DFT results

At the HISS level, a-InGaZnO (In:Ga:Zn = 1:1:4) with one O atom replaced by N (remark: a learned potential made the glass; not checked against measurements, and a related check on crystals missed; the sites that gave a value needn't be typical) shows a standard deviation over sites of the reaction energy for filling the O vacancy from ½N₂ (charge 0 when empty, -1 when filled, Fermi level at the CBM) of 0.66 eV and a standard deviation over sites of the reaction energy for filling the O vacancy from ½N₂ (charge +2 when empty, -1 when filled, Fermi level at the CBM) of 0.54 eV.
According to HSE06 + transition-state theory with r²SCAN prefactors, an O vacancy in amorphous In-Ga-Zn oxide (In:Ga:Zn = 1:4:1) (174-atom sample no. 5) (remark: a learned potential made the glass; not checked against measurements) has an Arrhenius activation energy of the defect diffusivity (q = +2, 100–400 °C) of 1.43 eV and a log10 D_0 (cm²/s), q = +2, 100–400 °C of -1.2.
According to HSE, a C interstitial (Cᵢ) in ZrO₂ [Pca2₁] (remark: a lower state may be missing; this method missed its lab check) has an upper limit of the stable charge-state range of 4 e and a lowest stable charge state of -2 e.
At the HISS level, Ga-site Rh (RhGa) in InGaZnO₄ [P2/m] (cation-ordered structure, total magnetic moment 1 μB for q = +1 and 2 μB for q = 0) (remark: such values missed their lab check) shows a vertical emission energy for recombination of a conduction band electron with the defect in charge state +1 of 0.92 eV, a vertical electron photoionization energy of the defect in charge state 0 of 3.57 eV, a vertical photoluminescence energy for hole capture at charge 0 of 0.47 eV and a vertical optical ionization energy, hole to the valence band, initial charge state +1 of 3.12 eV.
At the HSE level, tetragonal (P42/nmc) HfO2 with Y on 6.25% of the cation sites, compensating vacancies on 1.56% of the O sites and uncompensated vacancies on 1.56% of the O sites (stress-free, one quasi-random Hf30Y2O62 cell) (remark: not checked against measurements; the tetragonal cell is distorted, and is tetragonal only on average) shows a shortest edge length of the pseudo-cubic unit cell of 5.085 Å, an intermediate pseudocubic lattice constant of 5.100 Å and a longest pseudocubic lattice parameter of 5.170 Å.
According to PBEsol on r²SCAN+rVV10 geometries, an M-phase (P21/c) HfO₂ (-111) film with 6 layers of metal ions and vacuum on both sides (scandium doping in the second cation plane, 2 Sc in place of Hf plus 1 O vacancy per 44 Å², bare surfaces) (remark: not checked against measurements) has a solution energy (taking up bixbyite Sc2O3 and giving off monoclinic HfO2) of 0.643 eV per Sc and a Δ(E_vac,near − E_vac,far) on doping (faces near to and far from the dopants) of 0.02 eV.
According to r²SCAN, Ce-doped t-HfO₂ (P42/nmc) at 12.5% of cation sites, with dopants filling successive neighbouring cation planes perpendicular to the polar-phase b axis (σ = 0, Hf₂₈Ce₄O₆₄ supercell) (remark: not checked against measurements; the tetragonal cell is distorted, and is tetragonal only on average; the atoms moved further after the cell was relaxed, which leaves some stress) has a mean optical dielectric constant of 5.01.
At the RPBE at r²SCAN's lattice level, Hf-site Be (BeHf) in m-HfO₂ (charge state -2, C1 symmetry) shows an average distance between the defect Be atom and 3 neighboring O atoms of 1.561 Å.
At the LC-ωPBE-D3(BJ)/SMD//B3LYP-D4 level, the breaking of the Si-N bond by NH₂O⁻(aq) in SiN_x modeled as the cluster Si(NHSiH₃)₂(OH)-NHSiH₃ (3 additional explicit water molecules, 1 M etchant, associative mechanism) (remark: this method missed its lab check) shows a Gibbs free energy of association of the separated reactants into the reactant complex at 25 °C of -14.6 kJ mol⁻¹, a Gibbs energy of activation Δ‡G for TS1 measured from the isolated reactants (formation of the Si-O bond, 25 °C) of 32.9 kJ mol⁻¹, a ΔG of the first intermediate (adduct) vs. separated reactants at 25 °C of 16.4 kJ mol⁻¹, a G_rel of the 2nd TS (H transfer, 25 °C, reference: reactants at infinite separation) of 33.0 kJ mol⁻¹, a ΔG of the second intermediate vs. separated reactants (adduct, 25 °C) of 33.7 kJ mol⁻¹ and a G(TS3, Si-N breaking) − ΣG(isolated reactants) at 25 °C of 42.3 kJ mol⁻¹.
At the HSE06 on r²SCAN geometries level, an O atom (bonded to 2 In, 1 Ga and 1 Zn; 3.21 Å from the defect) at an O vacancy holding one H (charge -1; as H on metal; the missing O was bonded to 1 In and 2 Ga; nearest metals Ga at 2.0 Å, In at 2.1 Å, Ga at 2.2 Å, Ga at 2.6 Å and Ga at 3.4 Å) in amorphous oxide with a metal composition of In:Ga:Zn = 2:3:1 (remark: such values missed their lab check; a learned potential made the glass; it may ionize in a larger cell; metals trap two of the electrons, and in HSE06 such forms are almost never as stable as charge +1) shows a ¹⁷O C_Q of -3.56 MHz.
At the CCSD(T)//ωB97X-D3(BJ) level, the gas-phase dissociative electron attachment e⁻ + AlF3(CO) → AlF2(CO)⁻ (as loosely held pieces) + F (remark: not checked against measurements) shows an E_th (thermochemical, 0 K) of 5.16 eV.
At the transition-state theory on rev-vdW-DF2//r²SCAN+rVV10 level, HfCl4 adsorbed on a full inhibitor layer of aniline (bound by aniline → C6H6N* + H*; 2.7 per nm²) on bare NiSi(010) surface, indexed in Pnma with b as the shortest axis (A = 1.13 nm² per cell) (remark: not checked against measurements; the slab has a lower form; with estimated vibrations) shows an activation energy for molecular desorption from the Arrhenius equation at 250 °C of 0.92 eV, a log10(k_des/s⁻¹) for molecular desorption at 150 °C of 7.0, a log10(k_des/s⁻¹) for molecular desorption at 250 °C of 9.1 and a log10(k_des/s⁻¹) for molecular desorption at 350 °C of 10.6.
According to r²SCAN + one-dimensional multiphonon theory with HSE06 coupling, Cd on Al's site in α-Al2O3 [R-3c] (net spin 1 μB at charge 0 and 0 μB at charge -1) (remark: from an extrapolated curve; other routes probably dominate; depends on where the coupling is taken; such values missed their lab check badly, and real capture can be far faster) has a hole capture cross-section σ_p at 300 K via direct multiphonon emission, defect charge q = -1 before capture of 1.5e-14 cm².
According to LAK ΔSCF on r²SCAN geometries, a Pt atom (bonded to 9 Pt at 2.75 to 2.85 Å and 1 Zr at 2.77 Å; in the electrode's outer plane) in a stack of amorphous ZrO₂ MIM capacitor with Pt(111) electrodes (remark: atoms' shifts narrowly missed their lab check; one small model of the interface) has a Pt 4f binding energy shift relative to the average peak position in the electrode interior of -0.06 eV.
At the PBE0-D3(BJ)//ωB97X-D3(BJ) level, the gas-phase insertion pathway from SiCl(CH₃)₃ + SiCl₂ to CH₃Si(CH₃)₂SiCl₃ (remark: the same calculation in ωB97M-V missed its lab check on activation energies) shows an activation enthalpy at 298 K relative to the separated reactants on the singlet surface of 29.9 kJ mol⁻¹.
At the r²SCAN level, RuAl [Pm-3m] (under [111] uniaxial compressive stress) (remark: past the first instability in r2SCAN) shows a stored elastic energy at 12% strain in compression of 309.8 meV/atom, a stored elastic energy at 14% strain in compression of 452.3 meV/atom, a stored elastic energy at 16% strain in compression of 632.4 meV/atom, a stored elastic energy at 18% strain in compression of 855.6 meV/atom, a stored elastic energy at 20% strain in compression of 1128.4 meV/atom and a stored elastic energy at 22% strain in compression of 1460.0 meV/atom.
At the HSE level, P-site Cl (ClP) in cubic BP (q = +2) (remark: from a small supercell, whose images affect the defect strongly) shows a Cl–B distance to the 4 nearest B neighbors of 2.16 Å and a harmonic chlorine–boron stretch constant for the 4 closest boron atoms of -2.0 eV/Å².
At the ωB97M-V//ωB97X-D3(BJ) level, gaseous VO2(OH) (name: hydroxodioxovanadium) shows a V-centred 3d character of the orbital holding the additional electron in the structurally relaxed anion of 70 %, a V-centred 4s character of the orbital holding the additional electron in the structurally relaxed anion of 17 %, an O-centred 2p character of the orbital holding the additional electron in the structurally relaxed anion of 12 % and a root-mean-square orbital radius r_rms of the excess electron (relaxed anion) of 1.2 Å.
At the GGA-PBEsol level, a P interstitial (Pᵢ) in ordered Hf₀.₅Zr₀.₅O₂ [Pc] (alloy with ordered site occupancies, in the most stable geometry found along its diffusion pathway) (remark: a rival form or path lies close; not checked against measurements) shows a defect relaxation volume in charge state -1 at E_F = E_VBM of 16.5 Å³ and a relaxation volume in charge state -1 with the Fermi level at the conduction band minimum of 14.3 Å³.
According to r²SCAN, an In atom (neighbours O at 2.08, 2.12, 2.12 and 2.18 Å; nearest metal Zn at 2.81 Å; 1.96 Å from the defect) with the most spin in its sphere at an O vacancy (charge +1; the missing O was bonded to 3 In and 1 Zn; nearest metals In at 2.0 Å, Zn at 2.0 Å, In at 2.4 Å, In at 2.8 Å and Zn at 3.7 Å) in amorphous oxide with a metal composition of In:Ga:Zn = 1:1:2 (remark: not checked against measurements; a learned potential made the glass; this method's Ga and In couplings were 30 to 70% too small in two measured radicals; the isotropic part lacks core polarization; this form is never the stable one in HSE06) has an isotropic hyperfine parameter a for In-115 of 2292 MHz, a smallest-magnitude principal value of the ¹¹⁵In hyperfine tensor of 2231 MHz, a ¹¹⁵In A-tensor principal value (middle by absolute value) of 2238 MHz and a principal value of A(¹¹⁵In) with the largest magnitude of 2407 MHz.
At the r²SCAN+rVV10 level, Sb-site As (AsSb) in orthorhombic Sb₂Se₃ [Pnma] (4c site, 5-fold coordinated by selenium, average site–Se distance 2.84 Å) shows a Q_Bader(As), q = +2 of 0.58 e, a Q_Bader(As), q = 0 of 0.60 e and a Q_Bader(As), q = -2 of 0.28 e.
At the PBEsol ΔSCF on r²SCAN geometries level, Si-site Y (YSi) in zinc blende Si₀.₅Ge₀.₅ (an ordered alloy, charge -1, atom: Ge with 3 Si at 2.38 to 2.39 Å and 1 Y at 2.79 Å, 2.8 Å from the defect) (remark: such values missed their lab check; one k-point can split like atoms by about 0.3 eV; less sure, as charge may have moved towards the hole) shows a Ge 2p core-level shift relative to the perfect crystal of -0.79 eV.
According to HSE, an O atom (bonded to 1 H at 1.00 Å, 1 Zn at 1.87 Å and 1 In at 2.03 Å; bonded to the added H; 5.1 Å into the amorphous InGaZnO4 from the interface) at W on Ga's site with added H (charge +4; 5.9 Å into the amorphous InGaZnO4 from the interface) in a stack of amorphous InGaZnO₄ capped with amorphous SiO₂ (model no. 2) (remark: one small model of the interface; includes a wider rearrangement of the stack) has an O IAO charge (ground state) of -0.91 e.
At the r²SCAN+rVV10 on rescaled rev-vdW-DF2 geometries level, Sb in place of one N atom in the top plane of the TiN(100) surface (Sb displaced from the lattice site after relaxation) (remark: the same calculation in rev-vdW-DF2 missed its lab check on pure metals) shows a substitution energy (Sb taken from gaseous SbH3 minus 3/2 H2, N returned to gaseous NH3 minus 3/2 H2) of -0.80 eV.
According to RPBE//rev-vdW-DF2, SiF₂(CH₃)₂* on W(110) (remark: the same calculation in rev-vdW-DF2 missed its lab check) has a surface binding energy of the adsorbate, E_b (negative if bound) of 0.24 eV and a formation energy referenced to gas-phase CH₄, SiH₄, HF and H₂ of -1.63 eV.
At the r²SCAN+rVV10 level, a Sb atom (bonded to 3 C) of gaseous triethylantimony (SbEt3) (isolated gas-phase molecule) shows a bonded Sb–C distance of 2.18 Å.
According to HSE, polar o-Hf₀.₅Zr₀.₅O₂ co-doped on the cation sublattice with Gd (12.5%) and Nb (12.5%) (zero stress, single Hf₁₂Zr₁₂Gd₄Nb₄O₆₄ SQS, single domain, axis 1 ∥ long axis, axis 3 ∥ P (fluorite reference)) (remark: not checked against measurements) has a thin-film piezoelectric coefficient d33,f along c, substrate-clamped of -7.12 pm/V.
At the ωB97M-V//ωB97X-D3(BJ) level, gaseous Y(tBu)Cl2 (name: (tert-butyl)dichloroyttrium) shows an Y-centred 5s character of the orbital holding the additional electron in the structurally relaxed anion of 41 %, an Y-centred 4d character of the orbital holding the additional electron in the structurally relaxed anion of 30 %, an excess-electron orbital weight outside the occupied free-atom shells (relaxed anion) of 23 % and a root-mean-square orbital radius r_rms of the excess electron (relaxed anion) of 2.3 Å.
According to rev-vdW-DF2, the bond scission of adsorbed AlF₃ that gives AlF₂* and F* on rhodium (211) (remark: this method puts whole depositions too far uphill) has a reaction energy for separately adsorbed reactants and products of 0.52 eV.
At the DFT-LDA level, a 3-layer stack of MoS2 in AbA CaC AbA stacking (sites lettered from the bottom, anions in capitals) (remark: not checked against measurements) shows an interlayer distance between the facing atomic planes of layers 1 and 2 from the bottom of 2.894 Å and an interlayer distance between the facing atomic planes of layers 2 and 3 from the bottom of 2.894 Å.
According to r²SCAN-D4//ωB97X-D3(BJ), the gas-phase dissociative electron attachment e⁻ + Si(CH2SiMe3)(OMe)3 → Si(OMe)3 + CH2SiMe3⁻ (remark: not checked against measurements) has an E_th (thermochemical, 0 K) of 3.18 eV.
At the GGA-PBEsol level, Ag at a Σ = 5 (001) twist boundary in bcc Mo (0.99 nm² per solute atom) (remark: the same calculation in r2SCAN missed its lab check) shows an E_seg,min (from a bulk Mo substitutional site, negative if bound) of -0.87 eV.